Compound & Space group & experiment & Method & Result \\
\hline
C8H6BrN3O2 & P-1 & - & r2SCAN+rVV10 shifted to the HSE06 gap & refractive index at 589 nm (at 46° from b) 1.52; refractive index at 589 nm (at 44° from b) 1.91; refractive index at 589 nm (at 25° from c) 2.15 \\
InSbTe3 & Pnma & - & r2SCAN+rVV10 shifted to the HSE06 gap & refractive index at 589 nm (along a) 4.54; refractive index at 589 nm (along b) 5.66; refractive index at 589 nm (along c) 4.46 \\
Nb2CoO6 & C2/m, no. 12 & - & r2SCAN+U shifted to the HSE06 gap & refractive index at 589 nm (along b) 2.15; refractive index at 589 nm (along c) 2.15; refractive index at 589 nm (perpendicular to the bc plane) 2.35 \\
NiSc7Br12 & R-3 & - & r2SCAN+rVV10 shifted to the HSE06 gap & refractive index at 589 nm (across c) 2.75; refractive index at 589 nm (along c) 1.94 \\
H & P63/mmc & H2 (solid, P63/mmc): refractive index = 1.13 (at 514 nm, 4.4 K, parahydrogen) & r2SCAN+rVV10 shifted to the HSE06 gap & refractive index at 589 nm (across c) 1.17; refractive index at 589 nm (along c) 1.28 \\
C10H20N2O6 & P2_1/c, no. 14 & - & r2SCAN+rVV10 shifted to the HSE06 gap & refractive index at 589 nm (along b) 1.53; refractive index at 589 nm (at 29° from a) 1.53; refractive index at 589 nm (at 41° from c) 1.61 \\
Al2MgTeO6 & C2/c, no. 15 & - & r2SCAN shifted to the HSE06 gap & refractive index at 589 nm (along b) 1.89; refractive index at 589 nm (at 3° from a) 1.96; refractive index at 589 nm (nearly perpendicular to the ab plane) 1.99 \\
Cr2C3N6 & R-3c, no. 167 & - & r2SCAN shifted to the HSE06 gap & refractive index at 589 nm (across c) 2.09; refractive index at 589 nm (along c) 3.47 \\